Simulation summary

Formula  Space group  System  Theory  Result
Li-Ag compound LiAg2  P-3m1  (0001) surface plane, 6.9 Å film  optB88-vdW  electronic density of states near the Fermi level (within about 0.2 eV) 0.312 states/eV per atom
In2 N1 Sb1  R3m  (11-20) surface plane, 7.8 Å film  DFT-PBE  electronic density of states near the Fermi level (within about 0.2 eV) 0.154 states/eV per atom
zirconium titanium nitride ZrTi2N3  P-3m1  (10-10) surface plane, 8.0 Å film  DFT-r2SCAN  electronic density of states near the Fermi level (within about 0.2 eV) 0.446 states/eV per atom
vanadium tantalum telluride VTaTe4  P2/m  two-dimensional (2D) nanosheet, 2 layers  DFT (LDA)  electronic density of states near the Fermi level (within about 0.2 eV) 0.708 states/eV per atom; spin polarisation in the vicinity of the Fermi level -1.48 %; largest local magnetic moment (spin contribution) 0.702 μ_B